With r2SCAN+SOC, we obtain for 6R-calcium digermanide [R-3m] (remark: The undoped crystal's own electrons and holes change the coefficient by 10 μV/K or more up to 10²⁰ per cm³ at 300 K, up to 10²⁰ at 600 K and up to 10²⁰ at 900 K, and the second set's often at heavier doping and lower temperature too. Those values, of which some even have their sign reversed, hang on the overlap, and on giving electrons and holes the same relaxation time. r2SCAN can close a real gap. HSE06 gives these bands no gap) an intrinsic S at 300 K of -45 uV/K, an intrinsic S at 600 K of -65 uV/K and an intrinsic S at 900 K of -75 uV/K.
Calculations on Ru4Al3B2 (ruthenium aluminum boride) [P4/mmm] with HSE06+SOC yield an intrinsic S at 300 K of -1 uV/K, an intrinsic S at 600 K of 0 uV/K and an intrinsic S at 900 K of 2 uV/K.
Calculations on Al8SbAs7 [F-43m] with HSE06+SOC yield an intrinsic S at 900 K of -234 uV/K.
Calculations on WP2 (tungsten diphosphide) [Cmc21] with HSE06+SOC yield a thermopower S (undoped, a direction, 300 K) of 3 uV/K, a thermopower S (undoped, a direction, 600 K) of 3 uV/K, a thermopower S (undoped, a direction, 900 K) of 1 uV/K, an intrinsic S_bb(300 K) of -13 uV/K, an intrinsic S_bb(600 K) of -23 uV/K and an intrinsic S_bb(900 K) of -30 uV/K.